Compound, Symmetry, System, Theory, Remark, Result
Li₂PtI₆O₁₈, "P3, no. 143", H interstitial defect (Hᵢ), r2SCAN with HSE06 band edges, further charges may be stable, "ZPL (h⁺ capture at q = 0) 2.31 eV; lattice reorganization energy λ (h⁺ capture, initial q = 0) 1.01 eV; average phonon energy ⟨ħω⟩ for hole trapping at a defect of charge 0 59 meV; Huang–Rhys factor (lower bound) for hole capture in the 0 charge state 17.2; crossing-point barrier for nonradiative multiphonon hole capture by the center in charge state 0 0.42 eV; luminescence band maximum for radiative capture of a hole by the defect with charge 0 1.30 eV"
cubic yttrium oxide, -, vacancy–F defect pair (VO–FO), hybrid DFT (HSE06), -, total magnetic moment in charge state +3 0 μ_B; total magnetic moment in charge state +2 1 μ_B; total magnetic moment in charge state +1 0 μ_B; total magnetic moment in charge state 0 1 μ_B; total magnetic moment in charge state -2 1 μ_B
GeTe2, I-42d, "(100) surface, ending in half a plane of Ge over 2 Te, from the bulk band edges", r2SCAN+rVV10, -, E_vac − E_VBM 4.93 eV
ordered Hg₀.₅Cd₀.₅Te, "P3m1, no. 156", "Te self-interstitial (Teᵢ), in the growth that favours it most", r2SCAN+rVV10 with HSE06 band edges, -, "defect formation energy ΔHD,q (q = +2, EF = EV) 1.15 eV; defect formation energy ΔHD,q (q = +1, EF = EV) 1.21 eV; defect formation energy ΔHD,q (q = 0, EF = EV) 1.54 eV"
cinnabar-type HgSe, P3221, "O on Se's site, in the growth that favours it most", r2SCAN+rVV10 with HSE06 band edges, further charges may be stable, "defect formation energy ΔHD,q (q = +3, EF = EV) 0.61 eV; defect formation energy ΔHD,q (q = +2, EF = EV) 0.58 eV; defect formation energy ΔHD,q (q = 0, EF = EV) 0.78 eV; defect formation energy ΔHD,q (q = -1, EF = EV) 2.41 eV; defect formation energy ΔHD,q (q = -2, EF = EV) 3.96 eV"
Sn₇Ir₃(110), "Im3̄m, no. 229", "terminated by a half layer of Sn, with Ir beneath", DFT (r2SCAN), -, change in distance of the outermost Sn atoms from the slab midplane on relaxation -0.06 angstrom
BaSn2O3, C2/c, "Sb on Sn's site, in the growth that favours it most", r2SCAN with HSE06 band edges, further charges may be stable, ΔHf (EF = E_VBM + Eg/2) 0.65 eV
PtPdCaGe₂(100), "P4/nmm, no. 129", "PtPdCaGe2-terminated, with PtPdCaGe2 beneath", DFT (r2SCAN), -, directionally averaged tensile surface stress 1.0 N/m
hexagonal lanthanum oxide, "P3̄m1, no. 164", Cl interstitial defect (Clᵢ), r2SCAN with HSE06 band edges, -, "ZPL energy for electron capture by the 0 charge state 3.15 eV; Franck-Condon shift dFC for capture of an electron by a center of charge 0 1.70 eV; free-to-bound emission peak (radiative electron capture, initial q = 0) 1.45 eV; 300 K emission peak width (FWHM) for capture of a CBM electron by the 0 charge state 0.83 eV"
orthorhombic silicon phosphide(001), "Cmc2₁, no. 36", "P-terminated, with 2 P beneath, from the bulk band edges", hybrid DFT (HSE06), -, E_vac − E_VBM 5.72 eV
SrGa₂O₄ (strontium gallate), "P2₁/c, no. 14", "(100) slab, O-terminated, with O and Ga beneath", DFT (r2SCAN), -, height of occupied surface states above the valence-band maximum (VBM) 1.19 eV; directionally averaged tensile surface stress 0.8 N/m
ordered Ba₀.₂₅Sr₀.₇₅S(110), "P4/mmm, no. 123", "BaSr₃S₄-terminated, with BaSr₃S₄ beneath, from the bulk band edges", hybrid DFT (HSE06), -, E_vac − E_VBM 5.07 eV
Sn₂CuSr, "Cmcm, no. 63", Al as a dilute alloying solute, DFT (r2SCAN), it replaces Sn, enthalpy of solution at saturation 0.58 eV; solute misfit volume -9.0 Å³ per solute atom
Sr2O(CN2), R-3m, Si on N's site, r2SCAN with HSE06 band edges, -, number of unpaired spins in charge state +3 0.00; number of unpaired spins in charge state 0 1; number of unpaired spins in charge state -1 0.00
AgGaP2Se6, P-31c, "O on Se's site, in the growth that favours it most", r2SCAN+rVV10 with HSE06 band edges, -, ΔHf (EF = E_VBM + Eg/2) 0.96 eV
CoSbS3, Pnma, "Sb vacancy, in the growth that favours it most", r2SCAN with HSE06 band edges, further charges may be stable, "defect formation energy ΔHD,q (q = +1, EF = EV) 1.26 eV; defect formation energy ΔHD,q (q = -1, EF = EV) 1.41 eV; defect formation energy ΔHD,q (q = -2, EF = EV) 2.09 eV; defect formation energy ΔHD,q (q = -3, EF = EV) 2.71 eV"
CdErCsTe₃, "Cmcm, no. 63", "Ba atom occupying a Cs lattice site (BaCs), in the growth that favours it most", r2SCAN+rVV10 with HSE06 band edges, -, "defect formation energy ΔHD,q (q = +1, EF = EV) -0.38 eV; defect formation energy ΔHD,q (q = 0, EF = EV) 1.68 eV; defect formation energy ΔHD,q (q = -1, EF = EV) 3.42 eV"
Bi₂MnSr, "I4/mmm, no. 139", Mo as a dilute alloying solute, r2SCAN+rVV10, it replaces Mn, enthalpy of solution at saturation 1.62 eV; solute misfit volume -4.6 Å³ per solute atom; impurity magnetic moment 2.5 μ_B
rhombohedral chromium(III) selenide(112̄6), -, "terminated by 3 Se, with Cr beneath", DFT (r2SCAN), -, surface energy γ 0.62 J/m^2
wurtzite gallium nitride, "P6₃mc, no. 186", Zn–Sc defect pair (ZnGa–ScGa), DFT (r2SCAN), -, charge-state transition level (0/1-) referenced to the VBM 0.17 eV
AlCa₃P₃, "Pnma, no. 62", "Nd atom occupying a Ca lattice site (NdCa), site 4c at 0.07 0.25 0.1", r2SCAN with HSE06 band edges, 4f levels left out, charge-state transition level (1+/0) referenced to the VBM 1.54 eV; charge-state transition level (1+/0) under the CBM 0.02 eV
α-silicon nitride, -, "Mg atom occupying a Si lattice site (MgSi), site 6c at 0.09 0.83 0.29, in the growth that favours it most", r2SCAN with HSE06 band edges, further charges may be stable, ΔHf (EF = E_VBM + Eg/2) 1.94 eV
3R-WSe2, R3m, "Ni on W's site, in the growth that favours it most", r2SCAN+rVV10 with HSE06 band edges, -, "defect formation energy ΔHD,q (q = +2, EF = EV) 2.58 eV; defect formation energy ΔHD,q (q = +1, EF = EV) 2.31 eV; defect formation energy ΔHD,q (q = 0, EF = EV) 2.51 eV; defect formation energy ΔHD,q (q = -1, EF = EV) 3.17 eV; defect formation energy ΔHD,q (q = -2, EF = EV) 4.22 eV; defect formation energy ΔHD,q (q = -3, EF = EV) 5.79 eV"
Si2ON2, Cmc21, Na on Si's site, DD-RSH-CAM, further charges may be stable, "ZPL energy for electron capture by the -2 charge state 3.92 eV; Franck-Condon shift dFC for capture of an electron by a center of charge -2 1.73 eV; average vibrational quantum for electron capture by a centre of charge -2 79 meV; classical barrier for electron capture by multiphonon emission at a center of charge -2 0.69 eV; free-to-bound emission peak (radiative electron capture, initial q = -2) 2.19 eV; 300 K emission peak width (FWHM) for capture of a CBM electron by the -2 charge state 0.91 eV"
Y₂Ba₂O₅, "C2/m, no. 12", Ba-on-Y antisite (BaY), r2SCAN with HSE06 band edges, further charges may be stable, "ZPL energy for electron capture by the 0 charge state 3.03 eV; Franck-Condon shift dFC for capture of an electron by a center of charge 0 1.05 eV; average vibrational quantum for electron capture by a centre of charge 0 47 meV; lower-bound estimate of the Huang–Rhys parameter S for electron trapping in charge state 0 22.3; classical barrier for electron capture by multiphonon emission at a center of charge 0 0.93 eV; free-to-bound emission peak (radiative electron capture, initial q = 0) 1.98 eV"
Bi₂Se₂S, "R3̄m, no. 166", -, hybrid DFT (HSE06), -, calculated band gap of the monolayer 1.49 eV
HfO₂ (hafnium oxide), "Pca2₁, no. 29", F interstitial defect (Fᵢ), r2SCAN with HSE06 band edges, -, "ZPL energy for electron capture by the 0 charge state 4.66 eV; Franck-Condon shift dFC for capture of an electron by a center of charge 0 1.57 eV; free-to-bound emission peak (radiative electron capture, initial q = 0) 3.09 eV; 300 K emission peak width (FWHM) for capture of a CBM electron by the 0 charge state 0.80 eV"
LaHCl₂, "R3m, no. 160", -, hybrid DFT (HSE06), -, calculated band gap of the monolayer 5.86 eV
LaAs2P3, P21/m, As vacancy, hybrid DFT (HSE06), -, charge-state transition level (0/1-) referenced to the VBM 0.02 eV; charge-state transition level (0/1-) under the CBM 0.07 eV
NbGaCa₄O₈(101̄), "P2₁/c, no. 14", "Ca-terminated, with O beneath, from the bulk band edges", hybrid DFT (HSE06), -, E_vac − E_CBM 0.81 eV
AgBa₂Sb, "Fm3̄m, no. 225", C atom occupying a Sb lattice site (CSb), r2SCAN+rVV10 with HSE06 band edges, -, number of unpaired spins in charge state 0 1; number of unpaired spins in charge state -1 0.00
rock-salt magnesium oxide, -, "interstitial Cl diffusion, charge state +1", hybrid DFT (HSE06), -, migration barrier for 3D diffusion 2.22 eV